DFT results

| Crystal | Case | Theory | Remark | Work of cleaving inside the CoSi, leaving its interfacial layer attached [J/m²] |
|---|---|---|---|---|
| the coincidence interface of B20 CoSi(001) with Ta-terminated WC-type TaN(0001) | matched at 8:21 surface cells, rotated by 0°, TaN strained by -0.5% and -1.5% | r2SCAN+rVV10 | not checked against measurements; an idealized interface; the interface was relaxed in a higher electronic state; its electronic or magnetic state is unsure | 3.64 |